PET-OMat-S (machine-learned potential) predicts that Rh3AsP (space group I212121, #24) has a lowest optical phonon frequency at Γ (imaginary shown as negative) of -55.49 cm^-1.
HSE06 hybrid DFT predicts that TiIrRuSn (space group I-4m2, #119) has a lowest optical phonon frequency at Γ (imaginary shown as negative) of 135.0 cm^-1.
DFT (PBEsol) predicts that CsYS2 (space group P63/mmc) has a lowest optical phonon frequency at Γ (imaginary shown as negative) of 45.40 cm^-1, an average lattice thermal conductivity at 300 K of 3.578 W/(m K), a lattice thermal conductivity perpendicular to the c axis at 300 K of 4.057 W/(m K), a κ_L,c(300 K) of 2.620 W/(m K) and an isotopically pure lattice thermal conductivity κ_pure at 300 K, averaged over x, y and z of 3.586 W/(m K).
PET-OMat-S (machine-learned potential) gives WZn2Ga (space group P4/mmm, #123) a lowest optical phonon frequency at Γ (imaginary shown as negative) of 120.3 cm^-1.
r2SCAN meta-GGA predicts that AcKSe2 (space group R-3m, #166) (using the AcTlSe2 cell parameters) has a lowest optical phonon frequency at Γ (imaginary shown as negative) of 85.53 cm^-1, an orientationally averaged electronic relative permittivity ε_r,∞ of 4.493, a zero-frequency electronic refractive index (directional average) of 2.120 and a birefringence (n_e − n_o) of -0.236.
SevenNet-0 (machine-learned potential) predicts that Na2BiInS4 (space group P2/m) has a lowest optical phonon frequency at Γ (imaginary shown as negative) of 55.85 cm^-1.
PET-OMat-S+D3(BJ) (machine-learned potential) predicts that KLi2P (space group R3m, #160) has a lowest optical phonon frequency at Γ (imaginary shown as negative) of 72.42 cm^-1, an average lattice thermal conductivity at 300 K of 3.004 W/(m K), a lattice thermal conductivity perpendicular to the c axis at 300 K of 3.523 W/(m K), a κ_L,c(300 K) of 1.964 W/(m K) and an isotopically pure lattice thermal conductivity κ_pure at 300 K, averaged over x, y and z of 3.058 W/(m K).
r2SCAN meta-GGA predicts that CsKS (space group P42/mmc) has a lowest optical phonon frequency at Γ (imaginary shown as negative) of 49.50 cm^-1.
r2SCAN meta-GGA gives HfZr4Ag (space group P4/mmm, #123) a lowest optical phonon frequency at Γ (imaginary shown as negative) of 63.00 cm^-1.
PET-OMat-S (machine-learned potential) gives CaMoAsO6 (space group P312, #149) a lowest optical phonon frequency at Γ (imaginary shown as negative) of 138.0 cm^-1.
AM05 gives trilithium tantalate (space group I-42m, #121) a lowest optical phonon frequency at Γ (imaginary shown as negative) of 240.7 cm^-1.
PET-OMAD-S (machine-learned potential) gives SrMg2InSn (space group I4mm) a lowest optical phonon frequency at Γ (imaginary shown as negative) of 64.41 cm^-1.
DFT (PBEsol) predicts that LaCeIr2Ga6 (space group Amm2, #38) (biaxially strained by +1% in the (001) plane) has a lowest optical phonon frequency at Γ (imaginary shown as negative) of 45.91 cm^-1.
r2SCAN meta-GGA gives Na3Li3TePo2 (space group Imm2, #44) (under uniaxial strain of +2.25% in the [001] direction, other dimensions fixed) a lowest optical phonon frequency at Γ (imaginary shown as negative) of 43.07 cm^-1, an orientationally averaged electronic relative permittivity ε_r,∞ of 4.596 and a zero-frequency electronic refractive index (directional average) of 2.144.
PET-MAD-S 1.6 (machine-learned potential) predicts that BaCaAu2P2 (space group P-3m1, #164) has a lowest optical phonon frequency at Γ (imaginary shown as negative) of 56.41 cm^-1.
r2SCAN meta-GGA gives BeCdSe2 (space group Pmc21, #26) a lowest optical phonon frequency at Γ (imaginary shown as negative) of 44.06 cm^-1.